Calculated properties

cubic FeV2O4 [Fd-3m, cubic] was studied in HSEsol, where its isotropic shear modulus equals 45.0 GPa, its isotropic Young's modulus equals 125 GPa and its isotropic Poisson's ratio equals 0.388.
perovskite strontium germanate was studied in r²SCANh, where its isotropic shear modulus equals 141 GPa, its isotropic Young's modulus equals 344 GPa, its isotropic Poisson's ratio equals 0.216, its elastic constant C11 equals 346 GPa, its elastic constant C12 equals 130 GPa and its elastic constant C13 equals 130 GPa.